Calculated properties

According to PBEsol (partly with r²SCAN force constants) + T-matrix and Boltzmann transport, Al$_\text{In}$ in indium gallium zinc oxide (ZnInGaO$_4$) (space group R3m) (ordered structure, neutral defects, concentration 1 × 10²⁰ cm⁻³, directionally averaged) (remark: the same calculation in r2SCAN missed its lab check; the real, disordered material conducts heat much less well) has a lattice thermal conductivity κ$_L$ at 200 K of 36.0 W/mK, a lattice thermal conductivity κ$_L$ at 400 K of 15.3 W/mK and a lattice thermal conductivity κ$_L$ at 600 K of 9.63 W/mK.

At the HSE06 (partly with r²SCAN force constants) + T-matrix and Boltzmann transport level, interstitial O in wurtzite AlN (space group P63mc) (neutral, 1e20 defects/cm³, averaged over directions) (remark: the same calculation in r2SCAN missed its lab check) shows a lattice thermal conductivity κ$_L$ at 200 K of 294 W/mK, a lattice thermal conductivity κ$_L$ at 400 K of 141 W/mK and a lattice thermal conductivity κ$_L$ at 600 K of 95.4 W/mK.

At the PBEsol (partly with r²SCAN force constants) + T-matrix and Boltzmann transport level, O$_\text{C}$ in diamond (carbon) (N$_{defect}$ = 1e20 cm^-3, charge state -2, free-carrier scattering omitted) (remark: the same calculation in r2SCAN missed its lab check on dopants that give free carriers; from a small supercell, whose images affect the defect strongly) shows a lattice thermal conductivity κ$_L$ at 200 K of 1360 W/mK, a lattice thermal conductivity κ$_L$ at 400 K of 522 W/mK and a lattice thermal conductivity κ$_L$ at 600 K of 423 W/mK.

According to HSE06 (partly with r²SCAN force constants) + T-matrix and Boltzmann transport, Be$_\text{C}$ in 3C-silicon carbide (q = +4, Be relaxed off-site to a vacancy–interstitial-like geometry, no electron–phonon scattering, defect density 1e20 cm⁻³) (remark: the same calculation in r2SCAN missed its lab check on dopants that give free carriers; the defect's scattering is probably a little low; may not be converged in the phonon mesh; from a small supercell, whose images affect the defect strongly) has a lattice thermal conductivity κ$_L$ at 200 K of 347 W/mK, a lattice thermal conductivity κ$_L$ at 400 K of 180 W/mK and a lattice thermal conductivity κ$_L$ at 600 K of 128 W/mK.

According to PBEsol (partly with r²SCAN force constants) + T-matrix and Boltzmann transport, Ru$_\text{B}$ in c-boron phosphide (N$_{defect}$ = 1e20 cm^-3, charge state +1, free-carrier scattering omitted) (remark: the same calculation in r2SCAN missed its lab check on dopants that give free carriers; from a small supercell, whose images affect the defect strongly) has a lattice thermal conductivity κ$_L$ at 200 K of 220 W/mK, a lattice thermal conductivity κ$_L$ at 400 K of 119 W/mK and a lattice thermal conductivity κ$_L$ at 600 K of 87.3 W/mK.

According to r²SCAN + T-matrix and Boltzmann transport, Er on Si's site in zinc-blende GeSi (space group F-43m) (ordered model, charge +1, Er relaxed off the site, no free-carrier scattering, 1e20 defects/cm³) (remark: this method missed its lab check on dopants that give free carriers; rough, as its electronic state depends on the k-points; the real, disordered material conducts heat much less well; sensitive to a small gap between the defect's levels) has a lattice thermal conductivity κ$_L$ at 200 K of 33.5 W/mK, a lattice thermal conductivity κ$_L$ at 400 K of 21.6 W/mK and a lattice thermal conductivity κ$_L$ at 600 K of 17.4 W/mK.

At the HSE06 (partly with r²SCAN force constants) + T-matrix and Boltzmann transport level, B$_\text{N}$ in wurtzite gallium nitride (space group P6$_3$mc) (q = +4, B relaxed off-site to a vacancy–interstitial-like geometry, no electron–phonon scattering, defect density 1e20 cm⁻³, isotropic average) (remark: the same calculation in r2SCAN missed its lab check on dopants that give free carriers; the defect's scattering is probably a little low; from a small supercell, whose images affect the defect strongly; the force constants are rough) shows a lattice thermal conductivity κ$_L$ at 200 K of 76.6 W/mK, a lattice thermal conductivity κ$_L$ at 400 K of 45.5 W/mK and a lattice thermal conductivity κ$_L$ at 600 K of 34.9 W/mK.

At the HSE06 (partly with r²SCAN force constants) + T-matrix and Boltzmann transport level, Sb on Mg's site in MgO (space group Fm-3m) (charge +1, no free-carrier scattering, 1e20 defects/cm³) (remark: the same calculation in r2SCAN missed its lab check on dopants that give free carriers; the defect's scattering is probably a little low) shows a lattice thermal conductivity κ$_L$ at 200 K of 50.3 W/mK, a lattice thermal conductivity κ$_L$ at 400 K of 28.5 W/mK and a lattice thermal conductivity κ$_L$ at 600 K of 19.5 W/mK.